Computed values

Task: estimate the r2SCAN+rVV10 result for the reaction Si-O + H2S → Si-SH + H-O of one molecule with one Si-O bond in OSG network (SiCOH) of composition Si<sub>27</sub>C<sub>18</sub>O<sub>45</sub>H<sub>54</sub> with 1.5 silicon atoms per CH3 group (attack on the Si of an SiO4 unit at one 1.63 Å bond chosen for a low saddle point, leaving O shared by 2 Si with a bridging angle of 126°) (remark: not checked against measurements; the glass is a bond-switching model).
Answer: energy of the molecule beside the bond before it reacts (relative to the free gas and the empty glass) -0.38 eV

Q: What does r2SCAN+rVV10 give for the reaction Si-CH3 + CH3OH → Si-OCH3 + CH4 of one molecule with one Si-CH3 bond in non-crystalline SiCN hydrogenated to 39 at.% H (cell formula Si<sub>36</sub>N<sub>22</sub>C<sub>28</sub>H<sub>54</sub>) (a single 1.86 Å bond, picked for its low TS energy, between the attacked Si (bound to 2 N, 2 C) and the leaving C (bound to 3 H, 1 Si, angles to the bond 110°, 111°, 112°)) (remark: not checked against measurements; the glass is a bond-switching model)?
A: The energy of the molecule beside the bond before it reacts (relative to the free gas and the empty glass) is -0.49 eV.

Q: What does PBE0-D3(BJ) on r2SCAN+rVV10 geometries give for the reaction Si-H + NH3 → Si-NH2 + H2 of one molecule with one Si-H bond in a-SiC:H (42 at.% H, Si<sub>40</sub>C<sub>44</sub>H<sub>60</sub>) (at one 1.49 Å bond picked as typical, with the attacked Si bonded to 1 H, 2 C and 1 Si, and the leaving H to 1 Si) (remark: not checked against measurements; the glass is a bond-switching model)?
A: The energy of the molecule beside the bond before it reacts (relative to the free gas and the empty glass) is -0.14 eV.

Task: estimate the r2SCAN on r2SCAN+rVV10 geometries result for the reaction Si-CH3 + NH3 → Si-NH2 + CH4 of one molecule with one Si-CH3 bond in low-k organosilicate glass (SiCOH) with a 1:3 CH3:Si ratio (Si<sub>30</sub>C<sub>10</sub>O<sub>55</sub>H<sub>30</sub> supercell) (for one 1.83 Å Si–C bond selected for low product energy, attacked Si coordinated by 3 O and 1 C, leaving C by 3 H and 1 Si, at 109°, 112° and 113° to the breaking bond) (remark: not checked against measurements; the glass is a bond-switching model).
Answer: energy of the molecule beside the bond before it reacts (relative to the free gas and the empty glass) 0.20 eV

Task: estimate the r2SCAN on r2SCAN+rVV10 geometries result for the reaction Si-O + NH3 → Si-NH2 + H-O of one molecule with one Si-O bond in amorphous SiO2 with one OH group to six Si (modelled as Si36O75H6) (at one 1.61 Å bond picked as typical, with the attacked Si bonded to 4 O, and the leaving O to 2 Si at an angle of 134° to the bond) (remark: not checked against measurements; the glass is a bond-switching model).
Answer: energy of the molecule beside the bond before it reacts (relative to the free gas and the empty glass) -0.18 eV

Q: What does rev-vdW-DF2 on r2SCAN+rVV10 geometries give for the reaction Si-N + HF → Si-F + H-N of one molecule with one Si-N bond in non-crystalline SiCN hydrogenated to 21 at.% H (cell formula Si<sub>46</sub>N<sub>32</sub>C<sub>26</sub>H<sub>28</sub>) (one 1.77 Å Si-N bond singled out for a low TS, attacked Si center bearing 1 H and 3 N, outgoing N attached to 3 Si with its other bonds 113° and 116° from the one that breaks) (remark: not checked against measurements; the glass is a bond-switching model; this glass's gap and easiest reactions may be those of defects)?
A: The energy of the molecule beside the bond before it reacts (relative to the free gas and the empty glass) is -0.42 eV.

Q: What does r2SCAN on r2SCAN+rVV10 geometries give for the reaction Si-N + HBr → Si-Br + H-N of one molecule with one Si-N bond in amorphous Si2N2O (at one 1.73 Å bond picked for a low transition state, with the attacked Si bonded to 1 O and 3 N, and the leaving N to 3 Si at angles of 93° and 156° to the bond) (remark: not checked against measurements; a learned potential made the glass)?
A: The energy of the molecule beside the bond before it reacts (relative to the free gas and the empty glass) is 1.05 eV.

Q: What does r2SCAN on r2SCAN+rVV10 geometries give for the reaction Mg-O + H2O → Mg-OH + H-O of one molecule with one Mg-O bond in amorphous MgAl2O4 (at one 2.14 Å bond picked for a low product, with the attacked Mg bonded to 5 O, and the leaving O to 2 Al and 2 Mg at angles of 106°, 116° and 130° to the bond) (remark: not checked against measurements; a learned potential made the glass; other bonds change too; the search is unsure in glasses with a metal; includes a lasting rearrangement of the glass)?
A: The energy of the molecule beside the bond before it reacts (relative to the free gas and the empty glass) is -0.16 eV.

Q: What does PBE0-D3(BJ) on r2SCAN+rVV10 geometries give for the reaction Si-O + H2O → Si-OH + H-O of one molecule with one Si-O bond in fluorine-doped silicate glass (SiOF) with 7 at% F (Si<sub>36</sub>F<sub>8</sub>O<sub>68</sub> supercell) (local geometry of one site picked for low-energy transition and final states: 1.63 Å bond from the attacked Si (4 O ligands) to the leaving O (bound to 2 Si, 123° apart)) (remark: not checked against measurements; the glass is a bond-switching model)?
A: The energy of the molecule beside the bond before it reacts (relative to the free gas and the empty glass) is -0.32 eV.

Q: What does PBE0-D3(BJ) on r2SCAN+rVV10 geometries give for the reaction Si-O + HF → Si-F + H-O of one molecule with one Si-O bond in glassy Hf<sub>2</sub>Si<sub>2</sub>O<sub>5</sub>N<sub>2</sub> (at one 1.59 Å bond picked as typical, with the attacked Si bonded to 2 O and 2 N, and the leaving O to 1 Si and 1 Hf at an angle of 171° to the bond) (remark: not checked against measurements; a learned potential made the glass; other bonds change too; the search is unsure in glasses with a metal)?
A: The energy of the molecule beside the bond before it reacts (relative to the free gas and the empty glass) is -0.75 eV.

Q: What does r2SCAN on r2SCAN+rVV10 geometries give for the reaction Si-H + HBr → Si-Br + H2 of one molecule with one Si-H bond in amorphous Si<sub>44</sub>N<sub>62</sub>H<sub>26</sub> (a model of SiN:H at 20 at.% H concentration) (one site selected as typical, initial bond length 1.47 Å, attacked Si linked to 1 H and 3 N, leaving-group H to 1 Si) (remark: not checked against measurements; the glass is a bond-switching model)?
A: The energy of the molecule beside the bond before it reacts (relative to the free gas and the empty glass) is 0.93 eV.

Q: What does r2SCAN+rVV10 give for the reaction Si-O + HCl → Si-Cl + H-O of one molecule with one Si-O bond in glassy SiO<sub>2</sub> (scission of a representative 1.62 Å bond, with 4 O around the attacked silicon and 2 Si subtending 142° at the leaving oxygen) (remark: not checked against measurements; a learned potential made the glass)?
A: The energy of the molecule beside the bond before it reacts (relative to the free gas and the empty glass) is -0.37 eV.

Task: estimate the r2SCAN on r2SCAN+rVV10 geometries result for the reaction P=O + NH3 → P(NH2)-OH of one molecule with one P=O bond in amorphous Si<sub>28</sub>B<sub>6</sub>P<sub>4</sub>O<sub>75</sub> (BPSG, 3 B : 2 P : 14 Si) (at one 1.45 Å bond picked for a low transition state, with the attacked P bonded to O at 1.45, O at 1.56, O at 1.57 and O at 1.58 Å, and the double bond's O to P at 1.45 Å, the 1st of 2 such) (remark: not checked against measurements; the glass is a bond-switching model).
Answer: energy of the molecule beside the bond before it reacts (relative to the free gas and the empty glass) -0.33 eV

Task: estimate the PBE0-D3(BJ) on r2SCAN+rVV10 geometries result for the reaction Si-C + HF → Si-F + H-C of one molecule with one Si-C bond in organosilicate glass (SiCOH) with CH2 as a quarter of its bridges (modelled as Si32C16O48H32) (at one 1.85 Å bond picked for a low transition state, with the attacked Si bonded to 2 O and 2 C, and the leaving C to 2 H and 2 Si at angles of 107°, 108° and 120° to the bond) (remark: not checked against measurements; the glass is a bond-switching model).
Answer: energy of the molecule beside the bond before it reacts (relative to the free gas and the empty glass) -0.46 eV

Q: What does rev-vdW-DF2 on r2SCAN+rVV10 geometries give for the reaction Si-Si + NH3 → Si-NH2 + H-Si of one molecule with one Si-Si bond in hydrogenated a-Si containing 10 atomic percent hydrogen (represented by H<sub>12</sub>Si<sub>108</sub>) (scission of a representative 2.33 Å Si–Si bond, attacked end attached to 4 Si, leaving end to 4 Si at 98°, 99° and 102° relative to the scissile bond) (remark: not checked against measurements; a learned potential made the glass; some cells of the glass have a lower form)?
A: The energy of the molecule beside the bond before it reacts (relative to the free gas and the empty glass) is -0.11 eV.

Q: What does r2SCAN+rVV10 give for the reaction P-O + HF → P-F + H-O of one molecule with one P-O bond in Si<sub>32</sub>P<sub>4</sub>O<sub>74</sub> supercell representing PSG with Si/P = 8 (one scissile bond (1.58 Å, chosen for a low TS), attacked P center bound to 4 O, leaving-group O to 1 P and 1 Si at 137° to the scissile bond) (remark: not checked against measurements; the glass is a bond-switching model)?
A: The energy of the molecule beside the bond before it reacts (relative to the free gas and the empty glass) is -0.80 eV.

Task: estimate the rev-vdW-DF2 on r2SCAN+rVV10 geometries result for the reaction La-O + H2O → La-OH + H-O of one molecule with one La-O bond in glassy LaAlO<sub>3</sub> (at a representative 2.5 Å La–O bond, with the attacked La coordinated by 8 O, and the leaving O by 1 Al and 3 La at 92°, 98° and 104° to that bond) (remark: not checked against measurements; a learned potential made the glass; other bonds change too; the search is unsure in glasses with a metal).
Answer: energy of the molecule beside the bond before it reacts (relative to the free gas and the empty glass) -0.41 eV

Q: What does rev-vdW-DF2 on r2SCAN+rVV10 geometries give for the reaction Si-O + H2O → Si-OH + H-O of one molecule with one Si-O bond in amorphous Al2SiO5 (at one 1.57 Å bond picked for a low transition state, with the attacked Si bonded to 4 O, and the leaving O to 1 Si and 1 Al at an angle of 147° to the bond) (remark: not checked against measurements; a learned potential made the glass; other bonds change too; the search is unsure in glasses with a metal)?
A: The energy of the molecule beside the bond before it reacts (relative to the free gas and the empty glass) is -0.90 eV.

Task: estimate the r2SCAN+rVV10 result for the reaction Y-O + H2O → Y-OH + H-O of one molecule with one Y-O bond in glassy Y<sub>2</sub>Si<sub>2</sub>O<sub>7</sub> (at one 2.26 Å bond picked for a low product, with the attacked Y bonded to 8 O, and the leaving O to 1 Si and 2 Y at angles of 98° and 141° to the bond) (remark: not checked against measurements; a learned potential made the glass; other bonds change too; the search is unsure in glasses with a metal).
Answer: energy of the molecule beside the bond before it reacts (relative to the free gas and the empty glass) -1.74 eV

Q: What does PBE0-D3(BJ) on r2SCAN+rVV10 geometries give for the reaction Si-N + HF → Si-F + H-N of one molecule with one Si-N bond in H-containing amorphous SiBCN (8 at.% H, simulated as Si<sub>28</sub>B<sub>24</sub>N<sub>54</sub>C<sub>8</sub>H<sub>10</sub>) (at one 1.83 Å bond picked for a low product, with the attacked Si bonded to 3 N and 1 C, and the leaving N to 1 B and 2 Si at angles of 97° and 127° to the bond) (remark: not checked against measurements; the glass is a bond-switching model; this glass's gap and easiest reactions may be those of defects)?
A: The energy of the molecule beside the bond before it reacts (relative to the free gas and the empty glass) is -0.25 eV.

Q: What does PBE0-D3(BJ) on r2SCAN+rVV10 geometries give for the reaction Si-O + H2O → Si-OH + H-O of one molecule with one Si-O bond in glassy MgSiO<sub>3</sub> (at a representative 1.61 Å Si–O bond, attacked Si coordinated by 4 O, leaving O by 1 Si and 3 Mg at 82°, 99° and 113° to the bond) (remark: not checked against measurements; a learned potential made the glass; other bonds change too; the search is unsure in glasses with a metal)?
A: The energy of the molecule beside the bond before it reacts (relative to the free gas and the empty glass) is 0.07 eV.

Task: estimate the PBE0-D3(BJ) on r2SCAN+rVV10 geometries result for the reaction Si-O + H2O → Si-OH + H-O of one molecule with one Si-O bond in H-containing amorphous SiOCN (11 at.% H, simulated as Si<sub>40</sub>O<sub>40</sub>N<sub>18</sub>C<sub>10</sub>H<sub>14</sub>) (attack on Si bonded to 2 O and 2 N, cleaving one 1.65 Å bond to O that bridges 2 Si at 134°, site chosen for low TS energy) (remark: not checked against measurements; the glass is a bond-switching model).
Answer: energy of the molecule beside the bond before it reacts (relative to the free gas and the empty glass) -0.60 eV

Q: What does rev-vdW-DF2 on r2SCAN+rVV10 geometries give for the reaction Si-O + H2O → Si-OH + H-O of one molecule with one Si-O bond in borosilicate glass with four B to 15 Si (modelled as Si30B8O72) (at one 1.63 Å bond picked as typical, with the attacked Si bonded to 4 O, and the leaving O to 2 Si at an angle of 124° to the bond) (remark: not checked against measurements; the glass is a bond-switching model)?
A: The energy of the molecule beside the bond before it reacts (relative to the free gas and the empty glass) is -0.53 eV.

Q: What does rev-vdW-DF2 on r2SCAN+rVV10 geometries give for the reaction Si-CH3 + HCl → Si-Cl + CH4 of one molecule with one Si-CH3 bond in Si<sub>22</sub>C<sub>22</sub>O<sub>33</sub>H<sub>66</sub> model of organosilicate glass (SiCOH) with a methyl-to-silicon ratio of 1 (single typical site: bond length 1.84 Å, Si under attack with 3 O and 1 C neighbors, departing C with 3 H and 1 Si neighbors and angles to the bond of 110°, 111° and 112°) (remark: not checked against measurements; the glass is a bond-switching model)?
A: The energy of the molecule beside the bond before it reacts (relative to the free gas and the empty glass) is -0.41 eV.